First-principles data

We ran r2SCAN meta-GGA on a nanosheet of AlSe and found that its EA is 3.39 eV. We ran PW91 on a nanosheet of Sb₂Te₃ and found that its EA is 4.42 eV. When a sheet of WS2 (+1% biaxial strain in its plane) is calculated with HSE06@PBE, the EA is 3.74 eV. When a sheet of ZrMo2O8 is calculated with GGA-PBEsol, the EA is 5.55 eV. We ran GGA-PBEsol on a nanosheet of Sn₂PtS₄Se₂ (strained -1.6% along both in-plane axes) and found that its EA is 4.79 eV. When a nanosheet of WSSe is calculated with HSE06@PBE (remark: doubtful), the EA is 3.63 eV. We ran GGA-PBEsol on a nanosheet of GaI₃ and found that its EA is 4.52 eV. When a nanosheet of GaSe is calculated with GGA-PBEsol, the EA is 3.79 eV.